Simulation summary

Compound & Case & Functional & Remark & ¹⁷O quadrupolar coupling constant C_Q [MHz] \\
\hline
low-density a-InGaZnO4 (ρ = 5.53 g/cm³) & O atom (bonded to 1 In, 1 Ga and 1 Zn at 1.81 to 2.15 Å), no defects, quench #7 & HSE06 on r2SCAN geometries & such values missed their lab check; a learned potential made the glass; the sign means little, as η is near 1 & -4.79 \\